With ωB97X-D3(BJ), we obtain for gaseous ReBr⁻ (sextet, anion of: rhenium monobromide) a Re–Br distance of 2.597 Å.